First-principles data

isolated neutral Mg–Sn atom pair, pair energy minus the sum of the isolated-atom energies, lowest state found
functional: scalar-relativistic Hartree-Fock
remark: not checked against measurements
interaction energy at a separation of 0.5 Å: 1149.5 eV
interaction energy at a separation of 0.6 Å: 664.0 eV
interaction energy at a separation of 0.7 Å: 413.5 eV
interaction energy at a separation of 0.8 Å: 267.7 eV
interaction energy at a separation of 0.9 Å: 168.9 eV
interaction energy at a separation of 1 Å: 106.9 eV

an isolated pair of neutral Si and Hf atoms, lowest electronic state found, relative to the separate atoms
functional: scalar-relativistic PBE0
remark: not checked against measurements
interaction energy at a separation of 0.6 Å: 780.7 eV
interaction energy at a separation of 0.7 Å: 457.5 eV
interaction energy at a separation of 0.8 Å: 286.2 eV

an isolated pair of neutral Ga and Ir atoms, lowest electronic state found, relative to the separate atoms
functional: scalar-relativistic MP2
remark: not checked against measurements
interaction energy at a separation of 0.9 Å: 287.4 eV

an isolated pair of neutral Ca and W atoms, lowest electronic state found, relative to the separate atoms
functional: scalar-relativistic PBE0
remark: not checked against measurements; lacks spin-orbit coupling, which matters here
interaction energy at a separation of 1.6 Å: 9.565 eV
interaction energy at a separation of 1.8 Å: 3.973 eV
interaction energy at a separation of 2 Å: 1.793 eV
interaction energy at a separation of 2.2 Å: 0.695 eV
interaction energy at a separation of 2.4 Å: -0.102 eV
interaction energy at a separation of 2.6 Å: -0.711 eV

an isolated pair of neutral Mg and Ru atoms, lowest electronic state found, relative to the separate atoms
functional: scalar-relativistic LDA
remark: not checked against measurements
interaction energy at a separation of 0.2 Å: 9720.8 eV
interaction energy at a separation of 0.25 Å: 5963.4 eV
interaction energy at a separation of 0.3 Å: 3887.9 eV
interaction energy at a separation of 0.35 Å: 2679.3 eV
interaction energy at a separation of 0.4 Å: 1925.5 eV
interaction energy at a separation of 0.45 Å: 1400.8 eV

an isolated pair of neutral Co and Te atoms, lowest electronic state found, relative to the separate atoms
functional: scalar-relativistic ωB97M-V
remark: not checked against measurements
interaction energy at a separation of 1.3 Å: 40.67 eV
interaction energy at a separation of 1.4 Å: 25.79 eV
interaction energy at a separation of 1.5 Å: 15.52 eV
interaction energy at a separation of 1.6 Å: 8.825 eV
interaction energy at a separation of 1.8 Å: 1.644 eV
interaction energy at a separation of 2 Å: -1.186 eV

an isolated pair of neutral Mg and Mn atoms, lowest electronic state found, relative to the separate atoms
functional: scalar-relativistic LDA
remark: not checked against measurements
interaction energy at a separation of 0.15 Å: 10300.1 eV
interaction energy at a separation of 0.2 Å: 5866.5 eV
interaction energy at a separation of 0.25 Å: 3697.8 eV
interaction energy at a separation of 0.3 Å: 2511.9 eV
interaction energy at a separation of 0.35 Å: 1705.2 eV
interaction energy at a separation of 0.4 Å: 1178.1 eV

isolated neutral Cr–In atom pair, pair energy minus the sum of the isolated-atom energies, lowest state found
functional: scalar-relativistic r2SCAN
remark: not checked against measurements
interaction energy at a separation of 1.2 Å: 68.36 eV
interaction energy at a separation of 1.3 Å: 45.38 eV
interaction energy at a separation of 1.4 Å: 30.13 eV
interaction energy at a separation of 1.5 Å: 20.10 eV
interaction energy at a separation of 1.6 Å: 13.40 eV
interaction energy at a separation of 1.8 Å: 5.571 eV

isolated neutral He–F atom pair, pair energy minus the sum of the isolated-atom energies, lowest state found
functional: scalar-relativistic ωB97M-V
remark: not checked against measurements
interaction energy at a separation of 0.25 Å: 296.2 eV
interaction energy at a separation of 0.3 Å: 191.8 eV
interaction energy at a separation of 0.35 Å: 127.7 eV
interaction energy at a separation of 0.4 Å: 87.16 eV
interaction energy at a separation of 0.45 Å: 60.99 eV
interaction energy at a separation of 0.5 Å: 43.85 eV

isolated neutral Sc–Os atom pair, pair energy minus the sum of the isolated-atom energies, lowest state found
functional: scalar-relativistic CCSD(T)
remark: not checked against measurements; lacks spin-orbit coupling, which matters here
interaction energy at a separation of 1 Å: 130.8 eV
interaction energy at a separation of 1.1 Å: 77.94 eV
interaction energy at a separation of 1.2 Å: 45.56 eV
interaction energy at a separation of 1.3 Å: 25.38 eV
interaction energy at a separation of 1.4 Å: 12.94 eV
interaction energy at a separation of 1.5 Å: 5.504 eV

isolated neutral Cu–Os atom pair, pair energy minus the sum of the isolated-atom energies, lowest state found
functional: scalar-relativistic ωB97M-V
remark: not checked against measurements; lacks spin-orbit coupling, which matters here
interaction energy at a separation of 1 Å: 152.2 eV
interaction energy at a separation of 1.1 Å: 93.34 eV
interaction energy at a separation of 1.2 Å: 57.81 eV
interaction energy at a separation of 1.3 Å: 36.06 eV
interaction energy at a separation of 1.4 Å: 22.66 eV
interaction energy at a separation of 1.5 Å: 14.31 eV

an isolated pair of neutral Cl and Rh atoms, lowest electronic state found, relative to the separate atoms
functional: scalar-relativistic r2SCAN
remark: not checked against measurements
interaction energy at a separation of 1.2 Å: 38.75 eV
interaction energy at a separation of 1.3 Å: 23.26 eV
interaction energy at a separation of 1.4 Å: 13.33 eV
interaction energy at a separation of 1.5 Å: 6.896 eV
interaction energy at a separation of 1.6 Å: 2.733 eV
interaction energy at a separation of 1.8 Å: -1.567 eV